DFT results

formula  space group  system  method  remark  result
w-AlN  -  substitutional Pd impurity at the Al site, charge -2, spin 1/2, about Cs symmetry, nucleus: N with 3 Al at 1.82 Å and 1 Pd at 2.15 Å, 2.15 Å from the atom with the most spin  r²SCAN on HSE06 geometries  in a test radical the isotropic part was over 25% off the all-electron value  a_iso(¹⁴N) 16.6 MHz; axial part b of the ¹⁴N hyperfine interaction (A∥ = a_iso + 2b) 6.61 MHz
h-BN  P63/mmc  substitutional Be impurity at the B site, at the measured lattice, charge 0, spin 1/2, about C2v symmetry, nucleus: N with 3 B at 1.44 to 1.47 Å, 4.45 Å from the atom with the most spin  HSE06  -  a_iso(¹⁴N) 2.65 MHz; axial part b of the ¹⁴N hyperfine interaction (A∥ = a_iso + 2b) 3.30 MHz; integrated spin magnetization in the atom's Voronoi volume 0.063 electrons; PAW-sphere s spin population of the atom 0.002 electrons; p-projected spin magnetization within the atom's PAW sphere 0.045 electrons
wurtzite GaN  P63mc  interstitial Pt, charge +3, spin 1/2, about C1 symmetry, nucleus: N with 4 Ga at 1.98 to 2.03 Å and 1 Pt at 2.37 Å, 2.37 Å from the atom with the most spin  HSE06  this charge is never the stable one  a_iso(¹⁴N) 39.9 MHz; axial part b of the ¹⁴N hyperfine interaction (A∥ = a_iso + 2b) 7.91 MHz; ¹⁴N quadrupole coupling constant e²qQ/h 1.12 MHz; EFG asymmetry (Vxx − Vyy)/Vzz 0.62; integrated spin magnetization in the atom's Voronoi volume 0.159 electrons; PAW-sphere s spin population of the atom 0.015 electrons